- the reaction N2H4* + CH3O* → CH3OH* + NH2NH* on Hf/N-terminated HfN(100): r2SCAN+rVV10//rev-vdW-DF2 (remark: the same calculation in rev-vdW-DF2 missed its lab check; a lower minimum lies just before the saddle) barrier height from the separately adsorbed reactants 0.70 eV
- amorphous GaZnO_x (Ga/Zn = 2/1), O atom (bonded to 3 Ga and 1 Zn; 3.48 Å from the defect) at interstitial H (charge +1; as a hydroxyl; nearest metals Ga at 2.5 Å, Ga at 2.6 Å, Ga at 2.7 Å, Zn at 2.9 Å and Ga at 2.9 Å): HSE06 on r2SCAN geometries (remark: such values missed their lab check; a learned potential made the glass; includes a lasting rearrangement of the glass) ¹⁷O quadrupole coupling constant (C_Q) -3.62 MHz
- the gas-phase abstraction Al(C2H5)3 + NH2 → Al(C2H4)(C2H5)2 + NH3: PW6B95-D3(BJ)//ωB97X-D3(BJ) 298 K reaction enthalpy -96.1 kJ mol⁻¹
- one H atom filling a single Co vacancy 0.9 Å beneath the Co/Si-terminated (100) facet of CoSi, H sits at the side of the vacancy, whose formation is included: r2SCAN+rVV10 on rescaled rev-vdW-DF2 geometries (remark: the same calculation in rev-vdW-DF2 missed its lab check on pure metals; the slab may have a lower magnetic state; the clean slab may be magnetic) E_sub(H_Co), references ½ H2 gas and FM solid Co 0.85 eV